With r²SCAN, we obtain for Sc3TiN4 (Pm-3m) an rms Fermi velocity of 7.01 10⁵ m/s, a plasma frequency along the a axis of 4.40 eV, an unscreened plasma frequency along b of 4.40 eV and a c-axis plasma frequency of 4.40 eV.
Calculations on CaZn2F6 (P-31m) with r²SCAN yield a heat of formation of -3.12 eV/atom.